1. tetragonal Ba3Sc2O6 (I4/mmm): DFT-PBEsol harmonic average of the effective mass of holes over crystal directions 1.373 m0, G_Hill 47.95 GPa, Young's modulus (Voigt–Reuss–Hill average) 124.6 GPa, C11 159.3 GPa, C12 97.33 GPa
2. tetragonal In3P2Sb (I-4m2): DFT (r2SCAN) (remark: doubtful: the gap is so narrow that the bands may be inverted) harmonic average of the effective mass of holes over crystal directions 0.076 m0
3. Cu2TiBr6 (R-3): DFT-PBEsol harmonic average of the effective mass of holes over crystal directions 0.896 m0
4. monoclinic Sr2GaBiO6 (C2/m): hybrid DFT (HSE06) (remark: doubtful) harmonic average of the effective mass of holes over crystal directions 1.599 m0